Simulation summary

compound & symmetry & system & functional & N(E) within ~0.2 eV of E$_{F}$ [states/eV per atom] \\
\hline
PtPd3P & C2/m & (100) surface, 10.9 Å film & r²SCAN & 0.503 \\